Simulation summary

CH2NH2(a) → CH2(a) + NH2(a), CoSi2(110), Co/Si termination was studied in harmonic transition-state theory on optB88-vdW//rev-vdW-DF2 (remark: the same calculation in rev-vdW-DF2 missed its lab check on barriers), where its lg(k_fwd/s⁻¹) at 200 °C equals 3.8, its lg(k_fwd/s⁻¹) at 300 °C equals 5.5, its lg(k_fwd/s⁻¹) at 400 °C equals 6.7 and its log10 of the reverse rate constant in s⁻¹ at 300 °C, per site at unit coverages equals -3.0.

Within harmonic transition-state theory on optB88-vdW//rev-vdW-DF2, the surface reaction IrF6_ads → IrF5_ads + F_ads on Ir(111) with 4.8 × 10¹⁴ cm⁻² of preadsorbed C2H5 (A = 1.03 nm²) (remark: the same calculation in rev-vdW-DF2 missed its lab check on clean surfaces' barriers; may be too fast, as any rise to the separated fragments isn't counted) is found to have a lg(k_fwd/s⁻¹) at 200 °C of 5.1, a lg(k_fwd/s⁻¹) at 300 °C of 6.4, a lg(k_fwd/s⁻¹) at 400 °C of 7.3 and a log₁₀ of the reaction probability per gas-surface collision at 300 °C, without blocking by the layer of 0.0.